DFT results

Formula & Symmetry & Case & experiment & Functional & Result \\
\hline
Zn$_2$Al$_7$Zr$_{21}$N$_{33}$ & Cm & - & - & DFT (r2SCAN) & bulk modulus K 216 GPa \\
Sr8Zr2Ta19Fe14Co7Sn5Sb16S8 & Imm2 & gap: HSE06, wavelength: 365, period: 100, width: 30, height: 150 & - & Meep, on r²SCAN with the gap of HSE06 & wire-grid polarisation extinction ratio for 365 nm light 38.1 dB; TM transmittance of the wire-grid polarizer at 365 nm 64 % \\
Rh2O3(II)-type In$_2$O$_3$ & - & - & In2O3 (Ia-3): refractive index = 2.043 (single crystal, at 800 nm) & r²SCANh, of the electrons alone, at long wavelengths & linear birefringence 0.018; refractive index n 2.090 \\
SiAsPS6 & Cc & - & - & r²SCAN+rVV10 & enthalpy of formation -0.32 eV/atom \\